Relaxed structures from a DFT study of an ordered monolayer of the carboxylic acid C13H10O2 (R-COOH → RCOO* + H*, R = biphenyl-4-yl, H* on a surface anion) on bare Cu2O(111)

They can include metastable forms, forms that only their symmetry keeps from distorting, and reference structures, such as a clean host or a free molecule. Many lattices were held, and may come from another functional. Learned potentials proposed many of the starting structures, and made any amorphous part.

A slab (39 C, 32 Cu, 30 H and 22 O atoms), relaxed in rev-vdW-DF2 with the first 24 atoms held:
123
Lattice="0 10.3618 0 -5.9824 0 0 0 0 36" pbc="T T F"
O -2.482 1.739 1
O -5.474 6.92 1
Cu -1.04 2.603 1.627
Cu -4.031 7.784 1.627
Cu -2.604 0.077 1.687
Cu -3.858 2.662 1.716
Cu -5.595 5.258 1.687
Cu -0.867 7.843 1.716
O -5.477 3.472 2.111
O -2.486 8.653 2.111
Cu -2.011 4.684 2.224
Cu -5.002 9.865 2.224
O -0.15 0.395 3.472
O -3.141 5.576 3.472
Cu -5.933 3.676 3.914
Cu -2.941 8.857 3.914
Cu -4.649 1.229 4.211
Cu -1.657 1.218 4.158
Cu -4.649 6.399 4.158
Cu -1.658 6.41 4.211
Cu -3.211 3.872 4.253
Cu -0.219 9.053 4.253
O -3.14 2.11 4.836
O -0.149 7.291 4.836
O -0.229 3.799 5.784
O -3.227 9.043 5.78
Cu -4.722 4.665 6.538
Cu -1.705 4.685 6.528
Cu -3.214 7.315 6.522
Cu -1.725 9.888 6.544
Cu -0.219 2.105 6.605
Cu -4.713 9.895 6.563
Cu -3.161 2.163 6.664
Cu -0.172 7.204 6.675
O -3.215 5.566 7.218
O -0.23 0.369 7.329
O -3.193 2.234 8.49
O -0.209 7.172 8.526
Cu -1.789 8.132 8.75
Cu -3.207 0.437 8.882
Cu -4.67 8.179 8.887
Cu -0.223 5.385 9.035
Cu -4.744 3.051 9.093
Cu -3.301 5.627 9.083
Cu -0.414 0.148 9.187
Cu -1.657 3.014 9.151
O -3.195 9.076 9.579
O -0.216 3.799 9.963
H -2.811 9.145 10.625
H -5.309 6.661 10.758
O -3.126 5.776 10.947
O -0.35 10.265 11.04
O -3.693 2.434 11.393
H -5.763 3.639 11.383
O -5.028 6.779 11.708
O -2.22 9.19 11.805
C -3.813 6.256 11.882
C -1.058 9.704 11.95
C -4.231 2.925 12.394
O -5.394 3.583 12.366
H -1.426 5.361 12.693
H -4.566 0.183 12.778
H -1.797 1.955 13.019
C -3.318 6.253 13.255
C -0.471 9.649 13.322
C -2.042 5.73 13.516
C -5.169 10.138 13.594
C -3.625 2.829 13.75
C -2.345 2.283 13.906
H -5.087 7.153 14.121
H -2.216 8.71 14.165
C -4.1 6.73 14.318
C -1.217 9.097 14.372
H -5.32 3.67 14.769
C -1.571 5.675 14.817
C -4.316 3.26 14.888
C -4.655 10.086 14.889
H -0.573 5.268 14.978
H -3.654 0.124 15.055
H -0.782 1.723 15.247
C -1.775 2.17 15.172
C -3.618 6.659 15.618
C -0.696 9.04 15.659
C -2.346 6.122 15.906
C -5.391 9.53 15.956
C -3.74 3.158 16.147
C -2.454 2.613 16.328
H -4.253 7.033 16.421
H -1.311 8.598 16.443
H -5.9 5.166 16.775
H -2.933 0.008 16.855
H -5.963 1.635 17.028
H -4.312 3.513 17.005
C -1.84 6.037 17.298
C -4.84 9.45 17.335
C -0.562 5.514 17.583
C -3.555 9.939 17.64
C -1.862 2.496 17.685
C -0.576 1.961 17.881
H -3.603 6.911 18.23
H -0.597 8.483 18.223
C -2.615 6.476 18.388
C -5.585 8.895 18.396
H -3.577 3.31 18.745
C -2.575 2.89 18.835
C -0.089 5.424 18.889
C -3.05 9.906 18.939
H -5.076 5.013 19.077
H -2.054 10.306 19.137
C -0.033 1.819 19.158
H -5.019 1.387 19.269
C -2.144 6.377 19.697
C -5.084 8.87 19.698
C -0.882 5.847 19.957
C -3.818 9.383 19.981
C -2.038 2.745 20.111
C -0.762 2.205 20.283
H -2.778 6.724 20.518
H -5.701 8.447 20.495
H -2.626 3.058 20.978
H -0.516 5.759 20.983
H -3.429 9.375 21.002
H -0.339 2.084 21.284

A slab (39 C, 32 Cu, 30 H and 22 O atoms), relaxed in rev-vdW-DF2 with the first 24 atoms held:
123
Lattice="0 10.3618 0 -5.9824 0 0 0 0 36" pbc="T T F"
O -2.482 1.739 1
O -5.474 6.92 1
Cu -1.04 2.603 1.627
Cu -4.031 7.784 1.627
Cu -2.604 0.077 1.687
Cu -3.858 2.662 1.716
Cu -5.595 5.258 1.687
Cu -0.867 7.843 1.716
O -5.477 3.472 2.111
O -2.486 8.653 2.111
Cu -2.011 4.684 2.224
Cu -5.002 9.865 2.224
O -0.15 0.395 3.472
O -3.141 5.576 3.472
Cu -5.933 3.676 3.914
Cu -2.941 8.857 3.914
Cu -4.649 1.229 4.211
Cu -1.657 1.218 4.158
Cu -4.649 6.399 4.158
Cu -1.658 6.41 4.211
Cu -3.211 3.872 4.253
Cu -0.219 9.053 4.253
O -3.14 2.11 4.836
O -0.149 7.291 4.836
O -0.235 3.773 5.789
O -3.231 9.063 5.78
Cu -4.738 4.658 6.521
Cu -1.706 4.685 6.495
Cu -3.227 7.336 6.513
Cu -0.217 2.094 6.628
Cu -4.719 9.882 6.587
Cu -1.732 9.88 6.584
Cu -3.14 2.132 6.663
Cu -0.215 7.246 6.673
O -3.224 5.57 7.137
O -0.231 0.365 7.359
O -3.159 2.177 8.493
O -0.302 7.194 8.507
Cu -3.215 0.357 8.816
Cu -1.829 8.129 8.946
Cu -4.715 3.052 8.968
Cu -3.234 5.597 8.986
Cu -1.627 2.957 9.139
Cu -0.341 0.203 9.226
Cu -0.217 5.471 9.166
Cu -4.782 8.066 9.178
O -3.273 9.06 9.709
O -0.166 3.772 9.952
H -3.081 9.349 10.656
O -3.052 5.589 10.82
H -5.928 3.671 10.948
O -0.204 10.318 11.08
O -4.882 6.868 11.265
O -3.775 2.203 11.622
C -3.851 6.24 11.618
O -2.361 10.307 11.809
H -3.145 1.446 11.852
C -1.099 10.147 11.983
O -5.398 3.499 12.417
C -4.377 2.821 12.64
H -1.463 5.419 12.632
H -4.577 0.047 13.037
C -3.443 6.177 13.053
C -0.632 9.776 13.348
C -2.174 5.701 13.412
H -1.844 2.007 13.473
H -5.309 6.966 13.78
C -5.304 10.044 13.764
H -2.536 8.955 13.943
C -3.835 2.689 14.01
C -4.331 6.569 14.062
C -2.542 2.225 14.285
C -1.526 9.213 14.27
C -1.82 5.59 14.751
H -5.669 3.406 14.868
H -0.817 5.231 14.981
C -4.667 3.031 15.085
C -4.932 9.85 15.089
C -3.976 6.434 15.401
H -3.914 10.117 15.375
C -2.115 2.066 15.6
C -1.134 8.976 15.583
H -1.106 1.685 15.763
C -2.717 5.924 15.782
C -5.828 9.322 16.04
H -4.702 6.735 16.159
H -1.858 8.524 16.263
C -4.236 2.875 16.394
C -2.951 2.376 16.692
H -0.347 4.99 16.821
H -4.922 3.146 17.198
C -2.347 5.748 17.209
H -3.462 10.047 17.233
C -5.424 9.138 17.459
H -0.552 1.365 17.595
C -1.084 5.246 17.584
C -4.165 9.573 17.919
H -4.229 6.48 18.023
C -2.506 2.181 18.095
H -1.288 8.183 18.11
C -3.243 6.07 18.248
C -1.237 1.648 18.395
C -0.303 8.548 18.405
C -0.739 5.065 18.921
H -4.341 2.901 19.007
C -3.344 2.497 19.181
H -5.73 4.682 19.176
C -3.786 9.435 19.253
C -2.899 5.885 19.586
H -2.803 9.792 19.569
C -0.824 1.45 19.712
C -5.91 8.416 19.742
H -5.821 1.021 19.903
C -1.647 5.376 19.934
C -4.66 8.859 20.176
H -3.623 6.143 20.363
H -0.628 7.96 20.446
C -2.936 2.297 20.497
C -1.672 1.775 20.773
H -1.381 5.22 20.982
H -4.369 8.759 21.225
H -3.617 2.554 21.314
H -1.351 1.613 21.806
